WC predicts that Cl4K2Se (I4/mmm) (remark: doubtful) has an electron effective mass of 0.79 electron masses. HSE gives Ca2Mg6Sb6Sr (P-31m) a calculated band gap of 1.42 eV. GGA-PBEsol predicts that NPtTa3 (Pm-3m) has a volume of 14.6 Å³ per atom. GGA-PBEsol gives CuHf4Zn (P4/mmm) a density of states within about 0.2 eV of the Fermi level of 0.730 states/eV per atom, a shear modulus (Hill average) of 53.72 GPa, a Young's modulus (Hill average) of 140.8 GPa, an elastic constant C11 of 191.5 GPa, an elastic constant C12 of 81.11 GPa and an elastic constant C13 of 103.4 GPa.